Al4 As6 Ga3 Sb1 in R3 was studied in HSE06 hybrid DFT, where its calculated band gap equals 1.98 eV.